Simulation summary

Crystal; Space group; System; Method; Remark; Result; expt.
Cu4IrHf; F-43m; Co_Ir, 1 in 4; SOGGA; -; substitution energy E_sub 1.28 eV; -
Bi2SbTe; R-3m; (10-10) surface, 5.3 Å film; MACE-MPA-0 (machine-learned potential); -; surface energy γ 0.21 J/m²; -
RaLi2GeTe2Se2; Fmm2; -; LAK; doubtful: it includes the strain energy of another functional's geometry; energy of mixing ΔE_mix (reference states: Li2RaGeSe4 and Li2RaGeTe4, both in space group I-42m) 18.04 meV/atom; -
palmierite-type Nb2Ba3O8; -; Ca_Ba (6-fold site), 1 in 12; vdW-DF3-opt2; -; substitution energy E_sub 0.51 eV; -
SnHfSc; -; (100) surface slab, about 8 Å thick ({110} on the underlying tetragonal axes), with Lu for the outermost Sc; DFT (r2SCAN); -; density of electronic states g(E) within roughly 0.2 eV on either side of the Fermi level 0.902 states/eV per atom; -
manganese ditelluride; P-3m1; -; r2SCAN+rVV10; -; min. optical phonon freq. at Γ (imag. as negative) 83.09 1/cm; -
ordered Cd0.4Zn0.6Te; R3m; Se_Te (site 4 of 5), 1 in 20; DFT (r2SCAN); -; substitution energy E_sub -0.27 eV; -
Rh4Mg8Ca; C2/m; Mg_Rh^0, 26-atom cell; DFT-PBEsol; -; density of electronic states g(E) within roughly 0.4 eV on either side of the Fermi level 0.452 states/eV per atom; -
CoTeMoO6; P21212; two-dimensional (2D) nanosheet, 1 layer; r2SCAN+rVV10; not the ground state; valence band maximum below the vacuum level 6.49 eV; -
HgSnSe2; R3m; Sn_Hg^0, 28-atom cell; HLE17; -; "calculated largest Eg near the Fermi energy 0.821 eV; calculated energy of the lowest unoccupied state relative to the highest occupied state 0.821 eV"; -
vacancy-ordered double perovskite Rb2SnBr6; Fm-3m; -; hybrid DFT (HSE06); -; calculated bandgap energy 2.58 eV; -
GaTaSc; P4/nmm; (001) surface, 14.9 Å film; rev-vdW-DF2; -; electron work function 3.68 eV; -
Ni4Fe; R-3m; Au_Ni (next to 3 Fe and 9 Ni), 1 in 28; DFT-PBEsol; -; "density of electronic states g(E) within roughly 0.4 eV on either side of the Fermi level 1.294 states/eV per atom; spin polarisation of the electronic states near the Fermi level -52.97 %; total magnetic moment per cell 34.35 Bohr magnetons; highest spin magnetic moment among all atomic sites 2.494 Bohr magnetons"; -
fergusonite yttrium niobate; -; Rh_Nb, 1 in 4; DD-r2SCANH; doubtful; calculated largest Eg near the Fermi energy 2.530 eV; undoped YNbO4 (C2/c): optical gap = 4.3 eV (luminescence excitation spectrum)
CsRbSr2Cl6; Cmmm; -; TPSS; doubtful: the cell and its end members may not have kept one structure; energy of mixing ΔE_mix (reference states: CsSrCl3 and RbSrCl3, both in space group P4/mbm) 1.252 meV/atom; -
IrKS2; R3m; (11-20) surface, 5.5 Å film; DFT (r2SCAN); -; surface energy γ 0.95 J/m²; -